- KSrZrNbO6 [P4/nmm, #129]: PET-MAD-S 1.6 (machine-learned potential) cell volume per atom 14 A^3/atom
- Zr2SSe2Te [P3m1, #156]: PBE+D3(BJ) formation energy -1.2 eV/atom
- MgHgZn3Te5 [R3m, #160]: PET-MAD-S 1.6 (machine-learned potential) lowest q = 0 optical phonon frequency ν_opt (minus sign if imaginary) 21.90 cm⁻¹
- NiMn2S4 [Fd-3m], on the lattice of NiCo2S4: GGA-PBEsol average DOS within approximately ±0.4 eV of the Fermi level 0.518 states/eV per atom, near-EF spin polarization -16.29 %, maximum local spin moment 2.127 μB
- Sn3ZnO4 [Cm, #8]: GGA-PBEsol calculated energy gap 1.1 eV
- rock-salt tantalum mononitride: GGA-PBE bulk modulus K 331 GPa; vs observed: TaN (phase not stated): bulk modulus = 288 GPa
- cotunnite (PbCl2) [Pnma], +1.2% biaxial strain in the (010) plane: GGA-PBEsol energy difference ΔE with respect to the unstrained lattice 0.645 meV atom⁻¹, ⟨σ∥⟩ (tension positive) 0.407 GPa
- VNbC2 [P-6m2, #187], at the lattice parameters of TaNbC2: MACE-MPA-0 (machine-learned potential) lowest q = 0 optical phonon frequency ν_opt (minus sign if imaginary) 144.6 cm⁻¹